Computed values

1. HBr on the Si-terminated (10$\bar{1}$2) surface of NbSi$_{2}$ precovered with 6.5 Br/nm², periodic surface cell of 1.53 square nanometres: rev-vdW-DF2 (remark: the surface itself rearranges) Br–H bond length in the adsorbate 1.45 Å